rhombohedral GeMgN2 [R-3m]
functional: PBEsol
mean atomic volume: 9.5 Å3/atom